Calculated properties

a-InGaZnO₄ (low density, 4.75 g/cc), O atom (bonded to 2 In and 1 Ga; 3.80 Å from the defect) at interstitial H (charge -1; as a hydroxyl; nearest metals Zn at 2.3 Å, Ga at 2.3 Å, In at 2.6 Å, In at 2.8 Å and In at 2.8 Å) by r²SCAN (remark: not checked against measurements; a learned potential made the glass; it may ionize in a larger cell; metals trap two of the electrons, and in HSE06 such forms are almost never as stable as charge +1; includes a lasting rearrangement of the glass; without the cell's charged background, about 0.2 eV higher per unit of positive charge; with the core hole its sign may differ) -> initial-state O 1s binding-energy shift (relative to its element's mean in the defect-free film) -0.32 eV, initial-state O 1s binding-energy shift (relative to the same atom without the defect) -0.14 eV